{"formula": "reaction Mo((CH3)3CN)* → Mo(CH3C(CH2)(CH3)N)* + H* on Mo(110)", "xc": "RPBE//rev-vdW-DF2", "remark": "this method puts whole depositions too far uphill; a bond is so stretched that an adsorbate may be little more than its pieces; a ligand is bound by another atom than usual", "reaction energy (each species adsorbed separately) [eV]": 0.05}
{"formula": "reaction cyclo[CH(CH(CH3)2)CH2CH2CH(CH3)CH2CH2]* → cyclo[C(CH(CH3)2)CH2CH2CH(CH3)CH2CH2]* + H* on Ru(10-15)", "xc": "r2SCAN+rVV10//rev-vdW-DF2", "remark": "not checked against measurements", "reaction energy (each species adsorbed separately) [eV]": -0.21}